low-density a-InGaZnO4 (ρ = 4.75 g/cm³), In atom (with a share of the trapped electrons; neighbours O at 2.20, 2.21 and 2.22 Å; nearest metal In at 2.81 Å; 2.24 Å from the defect) at an O vacancy (charge 0; the missing O was bonded to 3 In and 1 Ga; nearest metals In at 2.0 Å, Ga at 2.0 Å, In at 2.2 Å, In at 2.5 Å and Zn at 3.5 Å); r2SCAN ΔSCF (remark: not checked against measurements; a learned potential made the glass); core-level In 3d binding-energy shift (relative to its element's mean in the defect-free film) 0.20 eV